When Ca₃GaN₃ (P6₃/m) is calculated with a fit to the RPA's screening (on r2SCAN's bands), the inverse screening length is 1.30 Å⁻¹.

We ran a fit to the RPA's screening (on r2SCAN's bands) on CuCd₂GaTe₄ (I-42m) and found that its inverse screening length is 1.15 Å⁻¹.

When ScAlO₃ (R-3) is calculated with a fit to the RPA's screening (on r2SCAN's bands), the inverse screening length is 1.48 Å⁻¹.

When ScAsTe (Pnma) is calculated with a fit to the RPA's screening (on r2SCAN's bands), the inverse screening length is 1.29 Å⁻¹.

We ran a fit to the RPA's screening (on r2SCAN's bands) on Li2ZnSnS4 (Pmn21) and found that its inverse screening length is 1.21 Å⁻¹.

We ran a fit to the RPA's screening (on r2SCAN's bands) on beta-NaVO3 (Pnma) and found that its inverse screening length is 1.29 Å⁻¹.

We ran a fit to the RPA's screening (on r2SCAN's bands) on SrMg₃GeN₄ (Cm) and found that its inverse screening length is 1.33 Å⁻¹.

We ran a fit to the RPA's screening (on r2SCAN's bands) on Mg₂ZrO₄ (C2/m) and found that its inverse screening length is 1.35 Å⁻¹.

When LiBa₂Al(CN₂)₄ (P2₁2₁2₁) is calculated with a fit to the RPA's screening (on r2SCAN's bands), the inverse screening length is 1.31 Å⁻¹.

When Ba(ClO₄)₂ (Fddd) is calculated with a fit to the RPA's screening (on r2SCAN's bands), the inverse screening length is 1.43 Å⁻¹.

When Y₄Zr₃O₁₂ (P-1) is calculated with a fit to the RPA's screening (on r2SCAN's bands), the inverse screening length is 1.42 Å⁻¹.

We ran a fit to the RPA's screening (on r2SCAN's bands) on ordered Ga₀.₇₅Al₀.₂₅P (I-42m) and found that its inverse screening length is 1.24 Å⁻¹.

We ran a fit to the RPA's screening (on r2SCAN's bands) on B20 RuGe (P213) and found that its inverse screening length is 1.50 Å⁻¹.

When chalcopyrite CuAlSe₂ is calculated with a fit to the RPA's screening (on r2SCAN's bands), the inverse screening length is 1.22 Å⁻¹.

When sulvanite Cu₃NbTe₄ (P-43m) is calculated with a fit to the RPA's screening (on r2SCAN's bands), the inverse screening length is 1.24 Å⁻¹.

When B₂O₃-I is calculated with a fit to the RPA's screening (on r2SCAN's bands), the inverse screening length is 1.47 Å⁻¹.